Crystal, Space group, System, Theory, Remark, Heat of formation [eV atom⁻¹]
TiSn2S2Se4, "C2/m, #12", -, PET-OMat-S (machine-learned potential), doubtful: it includes the strain energy of another functional's geometry, -0.55
CsTlZn2Sb2, P-3m1, -, PBEsol, -, -0.17
V8Ga2PbSi, "I4/mmm, #139", -, BLYP, doubtful: it includes the strain energy of another functional's geometry, 0.04
MoCoNi2, "Cmcm, #63", -, PBEsol, -, -0.08
CdZn2S2Se, "P63mc, #186", -, HSE06, -, -0.86
U2Pd2Sn, "P4/mbm, #127", -, PET-OMat-S (machine-learned potential), -, -0.27
Sn2BiSbSe5, "Cm, #8", -, r2SCAN, -, -0.34
Ba3Ag8, Immm, -, PBEsol, -, -0.18
MgZnTe2, "Pna21, #33", -, PBEsol+D3(BJ), -, -0.44
wurtzite-derived Mg2SbN3, -, -, HSE06, doubtful, -0.39
Ba3Fe2PbO9, "P-3m1, #164", -, r2SCAN, -, -2.11
HgInPSe, R3m, -, PET-OMat-S (machine-learned potential), -, -0.22
SrScHfPt2, I-4m2, -, rev-vdW-DF2, doubtful: it includes the strain energy of another functional's geometry, -0.93
SrIrPdGa2, "P4/nmm, #129", -, LDA, doubtful: it includes the strain energy of another functional's geometry, -0.65
Sr2MgSb2, "Cmc21, #36", -, r²SCAN+rVV10, doubtful: it includes the strain energy of another functional's geometry, -1.11
Sn3Se2S4, "P-1, #2", "sheet, 1 layer", SCAN, doubtful: it includes the strain energy of another functional's geometry, -0.41